Within PBEsol, a V(Al)^{0} center in CaMgAl (C2/m, monoclinic) (36-atom host supercell) is found to have a DOS within ~0.4 eV of E_F of 0.582 states/eV per atom.